First-principles data

WTe$_3$Se$_8$ (R$\bar{3}$m) | rVV10 (remark: doubtful: the cell and its end members may not have kept one structure) | E$_{mix}$ (ref. TeSe$_2$ and WSe$_2$, both R$\bar{3}$m): 34.42 meV atom⁻¹